Simulation summary

HSE06-D3(BJ) on r2SCAN+rVV10 geometries run on MoSSe bilayer in the midpoint stacking of AbA BcB and AbA CaC, layers Se-Mo-S (lower) and S-Mo-Se (upper) counted from the bottom, layers pressed together at 8 GPa, registry given from bottom to top, anions as capital letters (remark: not checked against measurements; sensitive to the layer spacing, which this method didn't relax) finished: relative stacking enthalpy (AbA BcB set to zero) = 71.92 meV per unit cell